Calculated properties

- cubic GaAs (F-43m), N substituting for As at the As-core Lomer edge dislocation, Burgers vector 1/2⟨110⟩, line along ⟨110⟩, glide plane (001), core structure: 5/7 ring, one defect per 16.0 Å of line: HSE06 on r2SCAN geometries (remark: the same calculation in r2SCAN missed its lab check in Si; the crystal between the cell's cores is strongly sheared) binding energy to the dislocation (positive if they attract, Fermi level 0.28 eV above the valence band) 1.80 eV, binding energy to the dislocation (positive if they attract, Fermi level 0.69 eV above the valence band) 1.80 eV
- cubic Si (Fd-3m), La interstitial at the interstitial-type Frank partial dislocation, Burgers vector 1/3⟨111⟩, line along ⟨110⟩, fault plane (111), core structure: 5/7 ring, with every atom fourfold, one defect per 15.4 Å of line: dielectric-dependent r2SCAN hybrid on r2SCAN geometries (remark: the same calculation in r2SCAN missed its lab check) binding energy to the dislocation (positive if they attract, charge +1) 3.80 eV